Within optB88-vdW//rev-vdW-DF2, the reaction H2O2* → 2 OH* on Ir(111) precovered with 1.9 (MeCp) per nm² (slab area 1.61 × 10⁻¹⁴ cm² per cell) (remark: the same calculation in rev-vdW-DF2 missed its lab check on clean surfaces' barriers; no saddle was found on the path; the clean surface's cell may differ in width) is found to have a difference in the proposed energy profile's maximum, precovered minus clean surface, with the gas phase as energy zero of -0.13 eV. the reaction Zn(C2H5)2* → Zn(C2H5)* + C2H5* on Ru(0001) precovered with 5.9 Cl per nm² (1.02 nm² cell) was studied in optB88-vdW//rev-vdW-DF2 (remark: the same calculation in rev-vdW-DF2 missed its lab check on clean surfaces' barriers; no saddle was found on the path; the clean surface's value is doubtful), where its difference in the proposed energy profile's maximum, precovered minus clean surface, with the gas phase as energy zero equals 0.11 eV.